DFT results

formula  space group  theory  distance to the next valence band of its spin [eV]
Sr2Co(SeO3)2Cl2  P2_1/c, no. 14  r2SCAN+U  0.00
Ba2GdCu5S6  C2/m, no. 12  DFT (r2SCAN)  0.07